low-cristobalite SiO$_{2}$(101) carrying 4.9 single (Q³) SiOH groups per 100 Å², reaction O-H* + GeCl4 + NMe3 → O-GeCl3* + NMe3·HCl (first ligand exchange), computational cell spanning 1.63 nm^2 by rev-vdW-DF2//r2SCAN+rVV10 (remark: r2SCAN+rVV10 missed its lab check on barriers) => E$_{act}$ (adsorbed reactants → TS) 0.60 eV, energy of the transition state with respect to the infinitely separated reactants -0.75 eV, E$_{a}$,rev from an intermediate 0.95 eV, overall barrier height including desorption, max(E$_{j}$ − E$_{i}$) over all states i and later states j 1.25 eV